AM05 predicts that Zr3Fe2Cu (Cmmm) (-1% biaxial strain in the (001) plane) has a N(E) within ~0.2 eV of EF of 0.735 states/eV per atom. optB88-vdW predicts that LaCdIn5 (P4/mmm, #123) (remark: doubtful) has a N(E) within ~0.2 eV of EF of 0.390 states/eV per atom and an elastic stiffness constant C33 of 64.09 GPa.